Simulation summary

r²SCAN+rVV10 gives Rb3K2CuSb2 [R-3m] a quadrupole coupling size (Cu) of 46.7 MHz, a highest NQR line (Cu) of 23.4 MHz, a field gradient Vzz (Sb) of 1.24 ×10²¹ V/m², a field gradient's asymmetry (Sb) of 0.00, a quadrupole coupling size (Sb) of 16.2 MHz and a highest NQR line (Sb) of 4.87 MHz.
DFT-r2SCAN predicts that Ge1 Sc1 Te1 [#129] has a shear modulus of 41.7 GPa, a Young's modulus of 103 GPa, a Poisson ratio of 0.24, a density of 6.09 g/cm³, a hydrostatic bulk modulus of 63.4 GPa and a universal anisotropy index of 0.72.
DFT-r2SCAN gives intermetallic MoMnIr2 [#123] a formation energy of -0.28 eV/atom.
r²SCAN shifted to the HSE06 gap predicts that ThAgPO [P4/nmm] has a refractive index at long wavelengths of 3.53, an electronic permittivity of 12.5, a refractive index at 589 nm of 3.95, a birefringence at long wavelengths of 0.332, a birefringence at 589 nm of 0.194 and an onset of direct absorption at 1 per μm of 0.73 eV.
r²SCAN+U gives Fe1 Mn3 O16 P4 [#8] an electron mass (along b) of 1.0 m_e, an electron mass (at 7° from the normal to the ab plane) of 13 m_e and an electron mass (at 7° from a) of 43 m_e.
DFT-r2SCAN gives La3NiGa3Sn2 [P-62m] a wavelength (dip in reflectance) of 540 nm and a reflectance (dip in reflectance) of 50 %.
r²SCAN+U gives SrNiF6 [R-3] an elastic constant (C11) of 49.0 GPa, an elastic constant (C12) of 17.1 GPa, an elastic constant (C13) of 18.2 GPa, an elastic constant (C33) of 60.7 GPa, an elastic constant (C44) of 22.7 GPa and an elastic constant (C14) of -6.3 GPa.
DFT-HSE06 gives RbCeS2 [R-3m] a computed band gap of 2.97 eV.